Simulation summary

2H-MoS2, Ti–C defect pair (Ti_{Mo}–C_{S}), 2H phase, at the experimental lattice parameters, q = 0 / r²SCAN / average Bader charge of 2 S atoms 3.8 Å from the defect center: -0.64 e / average Bader charge of 2 Mo atoms 4.3 Å from the defect center: 1.26 e